DFT results

At the DFT-r2SCAN level, Na2IrCuH6 (P-3m1) shows an electric field gradient Vzz at Na of 1.33 ×10²¹ V/m², a sodium electric field gradient (EFG) asymmetry parameter of 0.00, an unsigned quadrupole coupling constant (QCC) of Na of 3.35 MHz, a frequency of the uppermost Na NQR line of 1.67 MHz, an electric field gradient Vzz at Cu of -10.7 ×10²¹ V/m² and a copper electric field gradient (EFG) asymmetry parameter of 0.00.
According to r²SCAN+rVV10, FrRbNaSb (P-3m1) has an electric field gradient Vzz at Na of 1.73 ×10²¹ V/m², a sodium electric field gradient (EFG) asymmetry parameter of 0.00, an unsigned quadrupole coupling constant (QCC) of Na of 4.36 MHz, a frequency of the uppermost Na NQR line of 2.18 MHz, an electric field gradient Vzz at Sb of -0.36 ×10²¹ V/m² and an antimony electric field gradient (EFG) asymmetry parameter of 0.00.
According to DFT-r2SCAN, Ga8As7N (F-43m) has an electric field gradient Vzz at N of 0.00 ×10²¹ V/m².
At the DFT-r2SCAN level, ordered SrRh2Sb1.5As0.5 (P-4m2) shows an electric field gradient Vzz at Sr of -0.66 ×10²¹ V/m², a strontium electric field gradient (EFG) asymmetry parameter of 0.37, an unsigned quadrupole coupling constant (QCC) of Sr of 4.86 MHz, a frequency of the uppermost Sr NQR line of 0.800 MHz, an electric field gradient Vzz at As of -11.1 ×10²¹ V/m² and an arsenic electric field gradient (EFG) asymmetry parameter of 0.00.